C₅H₅Br₂N (space group Pca2₁) | r2SCAN + SOC | r2SCAN gap with the coupling: 2.68 eV
SnH3SBr3 (space group Pmc21) | r2SCAN+rVV10 | mean Bader charge (Sn): 1.18 e | mean Bader charge (H): 0.16 e | mean Bader charge (S): 0.22 e | mean Bader charge (Br): -0.63 e
Cu2Sb-type manganese aluminum germanide | r2SCAN | reflectance (450 nm): 46 % | reflectance (550 nm): 47 % | reflectance (633 nm): 48 % | reflectance (650 nm): 49 %
Ni₃SbP₄O₁₆ (space group Pm), 121Sb Mössbauer spectrum | r2SCAN | isomer shift against InSb (Sb): 8.12 mm/s | quadrupole coupling (Sb): -4.37 mm/s | field gradient Vzz (Sb): 9.97 ×10²¹ V/m² | field gradient's asymmetry (Sb): 0.66
Ag₂Ba₂F₇ (space group C2/m) | r2SCAN | mean spins with what they induce (Ag): 0.50 μB
quadruple perovskite calcium copper ruthenate | r2SCAN | site moments (Cu): -0.40 μB | site moments (Ru): 0.94 μB | site moments (O): 0.10 μB
Cu₂Ni₂La₃Si₄ (space group Immm) | r2SCAN | electrons per atom (filled shells, La 5d): 2.3 | band centre from the Fermi level (filled shells, La 5d): -2.44 eV | electrons per atom (filled shells, La 4f): 0.2 | band centre from the Fermi level (filled shells, La 4f): -1.92 eV | electrons per atom (filled shells, Ni 3d): 8.9 | band centre from the Fermi level (filled shells, Ni 3d): -2.07 eV
CuRuLa₂N (space group P4/mmm) | r2SCAN | states at the Fermi level per eV per atom of its element (La 5d): 0.45 | states at the Fermi level per eV per atom of its element (La 4f): 0.064 | states at the Fermi level per eV per atom of its element (Ru 4d): 0.35 | states at the Fermi level per eV per atom of its element (Cu 3d): 0.062 | states at the Fermi level per eV per atom of its element (N 2p): 0.063
Sc5Ga2Te (space group I4/mcm) | r2SCAN | states at the Fermi level per eV per atom of its element (Sc 3d): 0.98 | states at the Fermi level per eV per atom of its element (Ga 4s): 0.007 | states at the Fermi level per eV per atom of its element (Ga 4p): 0.16 | states at the Fermi level per eV per atom of its element (Te 5s): 0.007 | states at the Fermi level per eV per atom of its element (Te 5p): 0.031
SnAl₅Ac₃O₁₄ (space group P321) | r2SCAN | formation energy: -3.31 eV per atom
C₁₀H₈I₂N₂Zn (space group C2/c) | r2SCAN+rVV10 | electrons per atom (filled shells, C 2p): 2.8 | band centre from the valence band top (filled shells, C 2p): -5.28 eV | electrons per atom (filled shells, I 5p): 5.6 | band centre from the valence band top (filled shells, I 5p): -0.61 eV
Sc₄Ge₂O (space group I4/mmm) | r2SCAN | resistivity times mean free path along worst axis: 30.2 ×10⁻¹⁶ Ω m² | spin polarisation of current: 32 %
Sn₃Pt₁₂Nb (space group P4/mmm) | r2SCAN | interband ε2 (0.5 eV): 26 | interband ε2 (0.75 eV): 21 | interband ε2 (1 eV): 27 | interband ε2 (1.25 eV): 28 | interband ε2 (1.5 eV): 29 | interband ε2 (2 eV): 37
ZrRuGa2 (space group P21/m) | r2SCAN | colour CIELAB (L*): 76 | colour CIELAB (a*): 1 | colour CIELAB (b*): 1 | colour CIELAB (C*): 2
BaSbO2I (space group Cmcm) | HSE06 | computed band gap: 3.58 eV
Pd₇ZrGe₂ (space group I4/mmm) | r2SCAN | nearest neighbours (Pd–Ge): 2.50 Å | nearest neighbours (Pd–Pd): 2.84 Å | nearest neighbours (Zr–Pd): 2.84 Å